one In atom on free-standing monolayer 1H-WSe2 with a vacancy of one W and three of its Se neighbours (cut from the upper face) by RPBE on r2SCAN+rVV10 geometries (remark: the same calculation in r2SCAN+rVV10 missed its lab check) => energy relative to an adatom on the pristine sheet (at its deepest site) -1.30 eV, energy relative to an adatom on the pristine sheet (at the transition state for passing through) -0.69 eV